Computed values

## cubic nitrate of soda (NaNO₃) [P4₃32, #212]
HSE06 hybrid DFT results
theoretical band gap: 5.9 eV

## monoclinic TiNiGeO₅ [Cc, #9]
r2SCAN+U results
theoretical band gap: 2.6 eV